scalar-relativistic LDA gives a pair of neutral Mn and Rh atoms in vacuum (lowest-energy state found, separate α and β spatial orbitals) (remark: unlike r2SCAN's) a number of spin-up minus spin-down electrons with the atoms 1.2 Å apart of 0.00, a number of spin-up minus spin-down electrons with the atoms 1.3 Å apart of 0.00 and a number of spin-up minus spin-down electrons with the atoms 1.4 Å apart of 0.00.
scalar-relativistic r2SCAN predicts that a pair of neutral Cl and V atoms in vacuum (lowest-energy state found, separate α and β spatial orbitals) has a number of spin-up minus spin-down electrons with the atoms 1.1 Å apart of 6, a number of spin-up minus spin-down electrons with the atoms 1.5 Å apart of 4, a number of spin-up minus spin-down electrons with the atoms 1.6 Å apart of 4, a number of spin-up minus spin-down electrons with the atoms 1.8 Å apart of 4 and a number of spin-up minus spin-down electrons with the atoms 2 Å apart of 4.
scalar-relativistic Hartree-Fock predicts that a pair of neutral Ca and Tl atoms in vacuum (lowest-energy state found, separate α and β spatial orbitals) (remark: unlike r2SCAN's) has a number of spin-up minus spin-down electrons with the atoms 0.45 Å apart of 3, a number of spin-up minus spin-down electrons with the atoms 1.2 Å apart of 3 and a number of spin-up minus spin-down electrons with the atoms 1.3 Å apart of 3.
scalar-relativistic r2SCAN gives an isolated pair of neutral Rh and Bi atoms (lowest electronic state found, spin-unrestricted) a number of spin-up minus spin-down electrons with the atoms 0.4 Å apart of 0.00, a number of spin-up minus spin-down electrons with the atoms 0.45 Å apart of 0.00, a number of spin-up minus spin-down electrons with the atoms 0.5 Å apart of 2, a number of spin-up minus spin-down electrons with the atoms 0.7 Å apart of 2, a number of spin-up minus spin-down electrons with the atoms 0.8 Å apart of 2 and a number of spin-up minus spin-down electrons with the atoms 0.9 Å apart of 2.
scalar-relativistic r2SCAN gives an isolated pair of neutral Se and Te atoms (lowest electronic state found, spin-unrestricted) a number of spin-up minus spin-down electrons with the atoms 0.9 Å apart of 2, a number of spin-up minus spin-down electrons with the atoms 1 Å apart of 2, a number of spin-up minus spin-down electrons with the atoms 1.1 Å apart of 2, a number of spin-up minus spin-down electrons with the atoms 1.2 Å apart of 2, a number of spin-up minus spin-down electrons with the atoms 1.3 Å apart of 2 and a number of spin-up minus spin-down electrons with the atoms 1.4 Å apart of 2.
scalar-relativistic r2SCAN gives an isolated pair of neutral As and Sb atoms (lowest electronic state found, spin-unrestricted) a number of spin-up minus spin-down electrons with the atoms 0.3 Å apart of 0.00, a number of spin-up minus spin-down electrons with the atoms 0.35 Å apart of 0.00, a number of spin-up minus spin-down electrons with the atoms 0.4 Å apart of 2, a number of spin-up minus spin-down electrons with the atoms 0.45 Å apart of 4, a number of spin-up minus spin-down electrons with the atoms 0.6 Å apart of 2 and a number of spin-up minus spin-down electrons with the atoms 0.7 Å apart of 0.00.
scalar-relativistic r2SCAN gives a pair of neutral Zn and Ba atoms in vacuum (lowest-energy state found, separate α and β spatial orbitals) a number of spin-up minus spin-down electrons with the atoms 0.45 Å apart of 4, a number of spin-up minus spin-down electrons with the atoms 0.5 Å apart of 4, a number of spin-up minus spin-down electrons with the atoms 0.6 Å apart of 4, a number of spin-up minus spin-down electrons with the atoms 0.7 Å apart of 2, a number of spin-up minus spin-down electrons with the atoms 0.8 Å apart of 2 and a number of spin-up minus spin-down electrons with the atoms 0.9 Å apart of 2.
scalar-relativistic CCSD(T) predicts that an isolated pair of neutral Sn and La atoms (lowest electronic state found, spin-unrestricted) (remark: unlike r2SCAN's) has a number of spin-up minus spin-down electrons with the atoms 0.6 Å apart of 5.
scalar-relativistic r2SCAN gives a free xenon atom (lowest-energy UKS solution found) a net number of unpaired spins of 0.00 and a highest occupied orbital energy of -8.59 eV.
scalar-relativistic r2SCAN predicts that a pair of neutral Cl and Ar atoms in vacuum (lowest-energy state found, separate α and β spatial orbitals) has a number of spin-up minus spin-down electrons with the atoms 2.8 Å apart of 1 and a number of spin-up minus spin-down electrons with the atoms 3 Å apart of 1.
scalar-relativistic LDA predicts that a pair of neutral Cd and Tl atoms in vacuum (lowest-energy state found, separate α and β spatial orbitals) (remark: unlike r2SCAN's) has a number of spin-up minus spin-down electrons with the atoms 1.5 Å apart of 1.
scalar-relativistic Hartree-Fock predicts that a pair of neutral Be and Xe atoms in vacuum (lowest-energy state found, separate α and β spatial orbitals) (remark: unlike r2SCAN's) has a number of spin-up minus spin-down electrons with the atoms 1.8 Å apart of 2 and a number of spin-up minus spin-down electrons with the atoms 2 Å apart of 2.
scalar-relativistic r2SCAN predicts that a pair of neutral Na and I atoms in vacuum (lowest-energy state found, separate α and β spatial orbitals) has a number of spin-up minus spin-down electrons with the atoms 1.8 Å apart of 0.00, a number of spin-up minus spin-down electrons with the atoms 2 Å apart of 0.00 and a number of spin-up minus spin-down electrons with the atoms 2.2 Å apart of 0.00.
scalar-relativistic r2SCAN gives an isolated pair of neutral Br and Xe atoms (lowest electronic state found, spin-unrestricted) a number of spin-up minus spin-down electrons with the atoms 0.7 Å apart of 1, a number of spin-up minus spin-down electrons with the atoms 0.8 Å apart of 1, a number of spin-up minus spin-down electrons with the atoms 0.9 Å apart of 1, a number of spin-up minus spin-down electrons with the atoms 1 Å apart of 1, a number of spin-up minus spin-down electrons with the atoms 1.1 Å apart of 1 and a number of spin-up minus spin-down electrons with the atoms 1.2 Å apart of 1.
scalar-relativistic MP2 predicts that a pair of neutral Sr and Y atoms in vacuum (lowest-energy state found, separate α and β spatial orbitals) (remark: unlike r2SCAN's) has a number of spin-up minus spin-down electrons with the atoms 1 Å apart of 1 and a number of spin-up minus spin-down electrons with the atoms 3 Å apart of 3.
scalar-relativistic MP2 gives a pair of neutral V and Bi atoms in vacuum (lowest-energy state found, separate α and β spatial orbitals) (remark: unlike r2SCAN's) a number of spin-up minus spin-down electrons with the atoms 1.2 Å apart of 2 and a number of spin-up minus spin-down electrons with the atoms 1.3 Å apart of 2.
scalar-relativistic CCSD(T) predicts that a pair of neutral Nb and Tl atoms in vacuum (lowest-energy state found, separate α and β spatial orbitals) (remark: unlike r2SCAN's) has a number of spin-up minus spin-down electrons with the atoms 1 Å apart of 0.00.
scalar-relativistic r2SCAN predicts that an isolated pair of neutral Cl and Te atoms (lowest electronic state found, spin-unrestricted) has a number of spin-up minus spin-down electrons with the atoms 0.6 Å apart of 3, a number of spin-up minus spin-down electrons with the atoms 0.7 Å apart of 3, a number of spin-up minus spin-down electrons with the atoms 0.8 Å apart of 3, a number of spin-up minus spin-down electrons with the atoms 0.9 Å apart of 1, a number of spin-up minus spin-down electrons with the atoms 1 Å apart of 1 and a number of spin-up minus spin-down electrons with the atoms 1.1 Å apart of 1.
scalar-relativistic r2SCAN predicts that a pair of neutral Zn and Ta atoms in vacuum (lowest-energy state found, separate α and β spatial orbitals) has a number of spin-up minus spin-down electrons with the atoms 0.35 Å apart of 3, a number of spin-up minus spin-down electrons with the atoms 0.4 Å apart of 1, a number of spin-up minus spin-down electrons with the atoms 0.45 Å apart of 1, a number of spin-up minus spin-down electrons with the atoms 0.5 Å apart of 1, a number of spin-up minus spin-down electrons with the atoms 0.6 Å apart of 3 and a number of spin-up minus spin-down electrons with the atoms 0.7 Å apart of 3.
scalar-relativistic CCSD(T) predicts that an isolated pair of neutral Mg and Sc atoms (lowest electronic state found, spin-unrestricted) (remark: less sure, as one determinant describes the pair poorly; unlike r2SCAN's) has a number of spin-up minus spin-down electrons with the atoms 2.8 Å apart of 1.
scalar-relativistic r2SCAN gives a pair of neutral Si and Sb atoms in vacuum (lowest-energy state found, separate α and β spatial orbitals) (remark: the basis may hold a barely bound electron too tightly; spin-contaminated, so the true ground state's may differ) a number of spin-up minus spin-down electrons with the atoms 0.4 Å apart of 1.
scalar-relativistic Hartree-Fock gives a pair of neutral Na and Ga atoms in vacuum (lowest-energy state found, separate α and β spatial orbitals) (remark: unlike r2SCAN's) a number of spin-up minus spin-down electrons with the atoms 0.6 Å apart of 2.
scalar-relativistic ωB97M-V predicts that a pair of neutral Be and Hg atoms in vacuum (lowest-energy state found, separate α and β spatial orbitals) (remark: unlike r2SCAN's) has a number of spin-up minus spin-down electrons with the atoms 1.5 Å apart of 0.00.
scalar-relativistic CCSD(T) gives a pair of neutral Ca and Zn atoms in vacuum (lowest-energy state found, separate α and β spatial orbitals) (remark: less sure, as one determinant describes the pair poorly; unlike r2SCAN's) a number of spin-up minus spin-down electrons with the atoms 0.3 Å apart of 0.00.